Crystal, Space group, System, Functional, Surface energy [J/m²]
Sc2BiTe, Pbcm, (011) surface, r²SCAN+rVV10, 0.96
Mg2SiTe4, "I-4, no. 82", (121) face, r2SCAN, 0.41
LuBO3, P-62c, (10-13) surface, r2SCAN, 1.35
ReB, "P-6m2, no. 187", (21-30) face, r2SCAN, 3.56
MgTe, P6422, (10-12) surface, r²SCAN+rVV10, 0.29
Ti3O4F, Cmcm, (021) surface, PBEsol, 0.69
LuYNiRh, F-43m, "(110) surface, no spin", r2SCAN, 1.30
HfGeCl6, "R3, no. 146", (11-26) face, r2SCAN, 0.07